Computed values

| Crystal | Symmetry | Case | Method | V/N [Å³/atom] |
|---|---|---|---|---|
| Cd2Hg3S6Zn | Cm | at 4 gigapascals | MACE-MPA-0+D3(BJ) (machine-learned potential) | 23.2 |
| Al6NiPtTi4 | Imm2 | - | DFT-PBEsol | 14.9 |